Computed values

Within r2SCAN+rVV10, 2H-MoTe2 (P63/mmc) doped on the Te site to Sb/(Sb + Te) = 6.25% (1.6×10²¹ cm⁻³) (bulk vdW solid, neutral dopant array, undoped-host lattice parameters from r2SCAN+rVV10, site point group 3m) (remark: not checked against measurements) is found to have an average distance from Sb to its nearest neighbors of 2.736 angstrom, a displacement of the Sb atom from its ideal lattice site of 0.11 angstrom and an average first-shell distance around the replaced atom in the undoped lattice of 2.722 angstrom.